{"formula": "2H-aluminum nitride", "case": "neutral native N interstitial, 48-atom cell", "xc": "DFT-r2SCAN", "total spin moment per cell [μB]": 1, "maximum spin magnetic moment on a single atom [μB]": 0.299}
{"formula": "ScCdAlO4", "sg": "R3m", "case": "neutral Cd antisite on the Sc site, 28-atom cell", "xc": "DFT-PBEsol", "total spin moment per cell [μB]": 1, "maximum spin magnetic moment on a single atom [μB]": 0.120}
{"formula": "HfTiS4", "sg": "Pc", "case": "P substituting for S (site 4 of 4), 1 in 16", "xc": "DFT-PBE", "remark": "doubtful: the moment doesn't fit the electron count, so bands are partly filled on this k-mesh", "total spin moment per cell [μB]": 0.758, "maximum spin magnetic moment on a single atom [μB]": 0.167}
{"formula": "HfSn2S5Se", "sg": "P3m1", "case": "neutral Hf interstitial, 36-atom cell", "xc": "PBE+D3(BJ)", "remark": "doubtful", "total spin moment per cell [μB]": 0.300, "maximum spin magnetic moment on a single atom [μB]": 0.032}
{"formula": "LiLaTi2O6", "sg": "Pmm2", "case": "Nb at the Ti position, 1 in 8", "xc": "r²SCAN+D3(BJ)", "remark": "doubtful: the moment doesn't fit the electron count, so bands are partly filled on this k-mesh", "total spin moment per cell [μB]": 0.556, "maximum spin magnetic moment on a single atom [μB]": 0.062}
{"formula": "InGa2Sb3", "sg": "Cm", "case": "neutral Ga monovacancy, 30-atom cell", "xc": "DFT-PBE", "remark": "doubtful", "total spin moment per cell [μB]": 0.002, "maximum spin magnetic moment on a single atom [μB]": 0.000}
{"formula": "K3B2Ta3O12", "sg": "P-62m", "case": "Si substituting for B, 1 in 4", "xc": "DFT-PBEsol", "remark": "doubtful", "total spin moment per cell [μB]": 0.418, "maximum spin magnetic moment on a single atom [μB]": 0.024}
{"formula": "Sc2CSe", "sg": "R3m", "case": "neutral Sc monovacancy (7-fold site), 28-atom cell", "xc": "DFT-PBEsol", "total spin moment per cell [μB]": 3, "maximum spin magnetic moment on a single atom [μB]": 1.043}
{"formula": "ordered MoSe0.5S1.5", "case": "In at the Mo position (next to 4 S and 2 Se) in a sheet, 25% In", "xc": "rSCAN", "total spin moment per cell [μB]": 1, "maximum spin magnetic moment on a single atom [μB]": 0.485}
{"formula": "trigonal Ge2Bi2Te5", "case": "neutral native Ge interstitial, 36-atom cell", "xc": "DFT (LDA)", "remark": "doubtful", "total spin moment per cell [μB]": 0.000}
{"formula": "α-gallium oxide", "case": "neutral Ga monovacancy, 40-atom cell", "xc": "DFT-r2SCAN", "total spin moment per cell [μB]": 3, "maximum spin magnetic moment on a single atom [μB]": 0.574}
{"formula": "In2GaAlP4", "sg": "P3m1", "case": "Ge at the Al position, 1 in 4", "xc": "DFT-r2SCAN", "remark": "doubtful: the moment doesn't fit the electron count, so bands are partly filled on this k-mesh", "total spin moment per cell [μB]": 0.667, "maximum spin magnetic moment on a single atom [μB]": 0.093}
{"formula": "alpha-quartz SiO2", "sg": "P3221", "case": "F substituting for O, 1 in 18", "xc": "PBEsol+D3(BJ)", "total spin moment per cell [μB]": 1, "maximum spin magnetic moment on a single atom [μB]": 0.289}
{"formula": "BiInO3", "sg": "R32", "case": "neutral In vacancy, 30-atom cell", "xc": "HSE03", "remark": "doubtful", "total spin moment per cell [μB]": 0.500, "maximum spin magnetic moment on a single atom [μB]": 0.074}
{"formula": "Ge2SiN4", "sg": "Pm", "case": "Al at the Ge position (site 2 of 4), 1 in 8", "xc": "DFT-PBEsol", "remark": "doubtful", "total spin moment per cell [μB]": 0.131, "maximum spin magnetic moment on a single atom [μB]": 0.059}
{"formula": "Sc3Al2N5", "sg": "C2/m", "case": "C substituting for N (next to 4 Al and 2 Sc), 1 in 15", "xc": "DFT-PBE", "remark": "doubtful: the moment doesn't fit the electron count, so bands are partly filled on this k-mesh", "total spin moment per cell [μB]": 0.778, "maximum spin magnetic moment on a single atom [μB]": 0.323}
{"formula": "ScGaAl2O6", "sg": "R3", "case": "neutral Al interstitial, 40-atom cell", "xc": "RPBE", "remark": "doubtful", "total spin moment per cell [μB]": 0.111, "maximum spin magnetic moment on a single atom [μB]": 0.017}
{"formula": "AgAuF4 (silver tetrafluoroaurate)", "sg": "I4/mcm", "case": "O at the F position, 12.5% O", "xc": "DFT (LDA)", "total spin moment per cell [μB]": 0.983, "maximum spin magnetic moment on a single atom [μB]": 0.280}
{"formula": "ordered Ge0.625Si0.375", "sg": "P3m1", "case": "neutral Ge monovacancy (site 2 of 5), 32-atom cell", "xc": "DFT-PBE", "remark": "doubtful: the moment doesn't fit the electron count, so bands are partly filled on this k-mesh", "total spin moment per cell [μB]": 0.555, "maximum spin magnetic moment on a single atom [μB]": 0.031}
{"formula": "ordered AlAs0.25Sb0.75", "sg": "Cm", "case": "neutral As monovacancy, 32-atom cell", "xc": "revTPSS", "remark": "doubtful: the moment doesn't fit the electron count, so bands are partly filled on this k-mesh", "total spin moment per cell [μB]": 0.831, "maximum spin magnetic moment on a single atom [μB]": 0.057}
{"formula": "ordered Sn0.2Si0.8C", "sg": "P3m1", "case": "neutral Si monovacancy (site 3 of 4), 30-atom cell", "xc": "rev-vdW-DF2", "remark": "doubtful: the moment doesn't fit the electron count, so bands are partly filled on this k-mesh", "total spin moment per cell [μB]": 1.503, "maximum spin magnetic moment on a single atom [μB]": 0.280}
{"formula": "Sc2YAl2N5", "sg": "R-3m", "case": "C at the N position (next to 3 Al and 3 Sc), 20% C", "xc": "AM05", "remark": "doubtful", "total spin moment per cell [μB]": 0.275, "maximum spin magnetic moment on a single atom [μB]": 0.159}
{"formula": "HfZrS3Se", "sg": "P3m1", "case": "neutral S monovacancy (site 2 of 3), 24-atom cell", "xc": "PBE+D3(BJ)", "remark": "doubtful: the moment doesn't fit the electron count, so bands are partly filled on this k-mesh", "total spin moment per cell [μB]": 1.116, "maximum spin magnetic moment on a single atom [μB]": 0.121}
{"formula": "rock-salt sodium iodide", "case": "Te at the I position, 1 in 16", "xc": "PW91", "total spin moment per cell [μB]": 1, "maximum spin magnetic moment on a single atom [μB]": 0.315}
{"formula": "wurtzite MgTe", "sg": "P63mc", "case": "P substituting for Te, under -0.75% of biaxial strain in the (0001) plane, 5.56% P", "xc": "WC", "remark": "doubtful", "total spin moment per cell [μB]": 0.232, "maximum spin magnetic moment on a single atom [μB]": 0.075}
{"formula": "MgZnO2", "sg": "C2", "case": "neutral Mg vacancy (site 2 of 3), 36-atom cell", "xc": "DFT-PBEsol", "total spin moment per cell [μB]": 2, "maximum spin magnetic moment on a single atom [μB]": 0.359}
{"formula": "In2GaAl2P5", "sg": "Cm", "case": "neutral In vacancy (site 2 of 2), 30-atom cell", "xc": "DFT-PBEsol", "remark": "doubtful", "total spin moment per cell [μB]": 0.037, "maximum spin magnetic moment on a single atom [μB]": 0.006}
{"formula": "cubic tungsten trioxide", "case": "neutral interstitial H atom, 32-atom cell", "xc": "DFT-PBE", "total spin moment per cell [μB]": 0.996, "maximum spin magnetic moment on a single atom [μB]": 0.264}
{"formula": "Ca2NBr (calcium nitride bromide)", "sg": "R-3m", "case": "neutral native Br interstitial, under +2.25% of biaxial strain in the (0001) plane (on the ordered crystal's own axes), 28-atom cell", "xc": "DFT-r2SCAN", "total spin moment per cell [μB]": 1, "maximum spin magnetic moment on a single atom [μB]": 0.527}
{"formula": "MgF2", "sg": "Pa-3", "case": "O substituting for F, 1 in 16", "xc": "revPBE", "total spin moment per cell [μB]": 1, "maximum spin magnetic moment on a single atom [μB]": 0.836}
{"formula": "Ge7Si", "sg": "Pmn21", "case": "neutral Ge vacancy (site 2 of 7), 32-atom cell", "xc": "DFT (LDA)", "total spin moment per cell [μB]": 0.000, "maximum spin magnetic moment on a single atom [μB]": 0.000}
{"formula": "InTe", "case": "Hg substituting for In in a sheet, 1 in 18", "xc": "HSEsol", "remark": "doubtful", "total spin moment per cell [μB]": 1}